Computed values

Calculations on Co₃Si₅ (P4̄n2) with DFT-r2SCAN (remark: the magnetic order is undecided) yield a magnetic moment per atom of 0.06 μ_B/atom. Calculations on Fe₄GeO₈ (P6₃mc) with DFT-r2SCAN yield a magnetic moment per atom of 0.00 μ_B/atom. Calculations on KAuO₂ (Cmcm) with DFT-r2SCAN yield a magnetic moment per atom of 0.00 μ_B/atom. With DFT-r2SCAN, we obtain for β-BiTaO₄ a magnetic moment per atom of 0.00 μ_B/atom. With DFT-r2SCAN, we obtain for ScMoBe4 (P63/mmc) a magnetic moment per atom of 0.00 μ_B/atom. With r2SCAN+rVV10, we obtain for Ag₃AlP₂ (P1) a magnetic moment per atom of 0.00 μ_B/atom. Calculations on PtTe (R-3m) with DFT-r2SCAN yield a magnetic moment per atom of 0.00 μ_B/atom. With DFT-r2SCAN, we obtain for Ca₂Pd₅Au₂Bi (P4/mbm) a magnetic moment per atom of 0.00 μ_B/atom. With DFT-r2SCAN, we obtain for AlMo₂N₅ (P3m1) a magnetic moment per atom of 0.00 μ_B/atom. With r2SCAN+rVV10, we obtain for ScS₂ (C2/m) a magnetic moment per atom of 0.00 μ_B/atom. Calculations on Ca₃Cu₈O₁₁ (Ama2) with r2SCAN+U+rVV10 yield a magnetic moment per atom of 0.00 μ_B/atom. Calculations on Ba₂SmMgN₃ (P4/mmm) with DFT-r2SCAN (remark: 4f moments left out) yield a magnetic moment per atom of 0.00 μ_B/atom. With DFT-r2SCAN, we obtain for Li₄Y₃SbF₁₆ (P4̄) a magnetic moment per atom of 0.00 μ_B/atom. Calculations on TlFeO(CO₃) (P6̄2m) with r2SCAN+U yield a magnetic moment per atom of 0.00 μ_B/atom. Calculations on pyrochlore Mn₂Sb₂O₇ with r2SCAN+U yield a magnetic moment per atom of 0.00 μ_B/atom. Calculations on Ag₂HfIrO₅ (Pmn2₁) with DFT-r2SCAN yield a magnetic moment per atom of 0.00 μ_B/atom. Calculations on GaAl(AsO₄)₂ (P2₁/m) with DFT-HSE06 yield a magnetic moment per atom of 0.00 μ_B/atom. With DFT-r2SCAN, we obtain for LiPd₂Al (I4/mmm) a magnetic moment per atom of 0.00 μ_B/atom. Calculations on Sr2YF7 (P21/c) with DFT-r2SCAN yield a magnetic moment per atom of 0.00 μ_B/atom. Calculations on Cs₃MnCl₅ (I4/mcm) with r2SCAN+U+rVV10 (remark: the magnetic order is undecided) yield a magnetic moment per atom of 0.00 μ_B/atom. Calculations on AgTaSb₂Te₆ (P3) with r2SCAN+rVV10 (remark: the magnetic order is undecided) yield a magnetic moment per atom of 0.01 μ_B/atom. With r2SCAN+U+rVV10, we obtain for FeScSb₂O₆ (P1̄) a magnetic moment per atom of 0.00 μ_B/atom. Calculations on CuMgV₂O₆ (P1̄) with r2SCAN+U (remark: the magnetic order is undecided) yield a magnetic moment per atom of 0.10 μ_B/atom. With DFT-r2SCAN, we obtain for Fe₃GaSb₂ (P6/mmm) a magnetic moment per atom of 1.20 μ_B/atom. Calculations on V₃In (Pm3̄n) with DFT-PBEsol (remark: the magnetic order is undecided) yield a magnetic moment per atom of 0.10 μ_B/atom. With DFT-r2SCAN, we obtain for Ti₄Si (C2/m) (remark: the magnetic order is undecided) a magnetic moment per atom of 0.02 μ_B/atom. Calculations on GdV (Cmcm) with DFT-r2SCAN yield a magnetic moment per atom of 3.99 μ_B/atom. Calculations on Mo₂SiO₆ (P2₁) with DFT-r2SCAN yield a magnetic moment per atom of 0.00 μ_B/atom. Calculations on BaSr₄Lu₂Bi₄O₁₈ (P2₁) with r2SCANh yield a magnetic moment per atom of 0.00 μ_B/atom. With DFT-r2SCAN, we obtain for Si₂O₃F₂ (P6mm) a magnetic moment per atom of 0.00 μ_B/atom. Calculations on Pb₄Fe₃InO₄(BO₃)₄ (P1̄) with r2SCAN+U+rVV10 yield a magnetic moment per atom of 0.18 μ_B/atom. Calculations on Cu₉Ge (R3̄) with DFT-r2SCAN yield a magnetic moment per atom of 0.00 μ_B/atom.